| Formula | Space group | Method | Calculated direct gap E_g,dir [eV] |
|---|---|---|---|
| Cu3AuS2 | R32, no. 155 | GGA-PBEsol | 1.352 |
| Sn2PtS6 | P-3m1 | revTPSS | 1.670 |